LAK on r2SCAN geometries predicts that an O atom (bonded to 3 In; 3.08 Å from the defect) at an O vacancy (charge 0; the missing O was bonded to 2 Ga and 1 Zn; nearest metals Ga at 1.4 Å, Ga at 1.5 Å, Zn at 2.8 Å, In at 2.9 Å and In at 3.4 Å) in amorphous form of InGaZnO4 (remark: such values missed their lab check; a learned potential made the glass; includes a lasting rearrangement of the glass) has a quadrupole coupling C_Q of ¹⁷O of 5.33 MHz. DFT-r2SCAN predicts that an O atom (bonded to 2 In and 2 Zn at 1.96 to 2.13 Å) in a-InGaZnO (In:Ga:Zn = 3:1:2) (defect-free, quenched sample 4) (remark: such values missed their lab check; a learned potential made the glass) has a quadrupole coupling C_Q of ¹⁷O of 0.91 MHz and a field-gradient asymmetry η of 0.66. DFT-r2SCAN gives an O atom (bonded to 1 In and 3 Zn; 3.31 Å from the defect) at interstitial H (charge -1; as a hydroxyl; nearest metals Zn at 2.5 Å, In at 2.6 Å, In at 2.7 Å, Zn at 2.8 Å and In at 2.8 Å) in amorphous In-Zn-O with In:Zn = 1:1 (remark: such values missed their lab check; a learned potential made the glass; it may ionize in a larger cell; metals trap two of the electrons, and in HSE06 such forms are almost never as stable as charge +1; includes a lasting rearrangement of the glass; the sign means little, as η is near 1) a quadrupole coupling C_Q of ¹⁷O of 2.28 MHz and a field-gradient asymmetry η of 0.93. HSE06 on r2SCAN geometries gives an O atom (bonded to 1 In, 1 Ga and 1 Zn; 2.53 Å from the defect) at an O vacancy holding two H (charge +2; as one H on metal and a hydroxyl; the missing O was bonded to 2 In and 1 Zn; nearest metals In at 1.9 Å, Zn at 2.3 Å, In at 2.6 Å, Ga at 2.9 Å and Ga at 3.3 Å) in a-InGaZnO (In:Ga:Zn = 3:2:1) (remark: such values missed their lab check; a learned potential made the glass) a quadrupole coupling C_Q of ¹⁷O of 5.61 MHz. HSE06 on r2SCAN geometries predicts that an O atom (bonded to 3 In and 1 Ga at 1.88 to 2.31 Å) in amorphous In-Ga-O with In:Ga = 3:1 (defect-free, quenched sample 4) (remark: such values missed their lab check; a learned potential made the glass) has a quadrupole coupling C_Q of ¹⁷O of 2.68 MHz. LAK on r2SCAN geometries predicts that an O atom (bonded to 4 In; 3.68 Å from the defect) at an O vacancy (charge 0; the missing O was bonded to 3 In; nearest metals In at 1.7 Å, In at 2.1 Å, In at 2.3 Å, In at 3.3 Å and In at 4.0 Å) in amorphous form of In2O3 (remark: such values missed their lab check; a learned potential made the glass; the structure isn't a minimum in HSE06; it may ionize in a larger cell) has a quadrupole coupling C_Q of ¹⁷O of 4.25 MHz. HSE06 on r2SCAN geometries gives an O atom (bonded to 3 Ga; 3.90 Å from the defect) at interstitial H (charge -1; as a hydroxyl; nearest metals Ga at 2.5 Å, Ga at 2.6 Å, Ga at 2.6 Å, Ga at 2.7 Å and Ga at 3.0 Å) in amorphous Ga2O3 (remark: such values missed their lab check; a learned potential made the glass; metals trap two of the electrons, and in HSE06 such forms are almost never as stable as charge +1) a quadrupole coupling C_Q of ¹⁷O of 3.91 MHz. HSE06 on r2SCAN geometries gives an O atom (bonded to 4 Zn at 1.91 to 1.99 Å) in amorphous In-Zn-O with In:Zn = 1:5 (defect-free, quenched sample 1) (remark: such values missed their lab check; a learned potential made the glass; the sign means little, as η is near 1) a quadrupole coupling C_Q of ¹⁷O of -1.41 MHz.